First-principles data

When β-strontium dibromide (element: Br, temperature: 600, vacancies: 2) is calculated with PET-MAD, by classical dynamics, the log10 of the Br tracer diffusion coefficient (or its upper bound) at 600 K with 2% Br vacancies, from MD with a universal interatomic potential is -6.51 cm²/s and the log10 partial ionic conductivity of bromine at 600 K with 2% of Br sites unoccupied (MD with a universal ML force field, value or upper bound) is -1.58 S/cm.
We ran r2SCAN+rVV10 on BiInWSe$_{5}$ (bismuth indium tungsten selenide) [P-1] and found that its formation energy is -0.53 eV/atom.
When K$_{3}$Li$_{2}$Ti$_{2}$F$_{11}$ (potassium lithium titanium fluoride) [C2/m] is calculated with r2SCAN+U, the cell volume per atom is 12.8 Å³/atom.
We ran r2SCAN+rVV10 on Bi3GaSe6 [Pnma] and found that its theoretical density is 6.87 g/cm3, its decomposition energy ΔE$_{d}$ (compound minus competing phases) is 22 meV/atom and its cohesion energy is 3.17 eV/atom.
When InSnTe [R-3m] is calculated with optB86b-vdW, the theoretical density is 5.51 g/cm3, the decomposition energy ΔE$_{d}$ (compound minus competing phases) is 46 meV/atom and the density of states at the Fermi level is 0.01 per eV per atom.
When Y$_{6}$CN$_{2}$ [C2/m] is calculated with r2SCAN+rVV10 (remark: not an altermagnet), the current spin polarization P (maximized over direction) is 0.00 %.
We ran r2SCAN meta-GGA on the (110) surface plane of BaGeSb$_{2}$ [I-42d] and found that its IP is 3.91 eV.
When BeAlAsTe [R3m] is calculated with r2SCAN meta-GGA, the theoretical density is 4.33 g/cm3, the decomposition energy ΔE$_{d}$ (compound minus competing phases) is 18 meV/atom and the cohesion energy is 3.66 eV/atom.
We ran diffusion Monte Carlo on cohesion (with LDA's fixed nodes, against r2SCAN+rVV10) on TeO$_{2}$F$_{2}$ [P2$_{1}$/c] and found that its diffusion Monte Carlo correction to the cohesive energy is -0.46 eV/atom.
When Hg$_{2}$Te (mercury telluride) [P6/mmm] is calculated with r2SCAN+rVV10, the formation energy is 0.14 eV/atom.
When Zn$_{2}$OTe [Cm] is calculated with r2SCAN+rVV10, the theoretical density is 5.43 g/cm3, the decomposition energy ΔE$_{d}$ (compound minus competing phases) is 162 meV/atom and the cohesion energy is 3.12 eV/atom.
We ran r2SCAN+rVV10 on BiCu$_{3}$SnS$_{4}$ (bismuth copper tin sulfide) [Pm] and found that its cell volume per atom is 20.7 Å³/atom.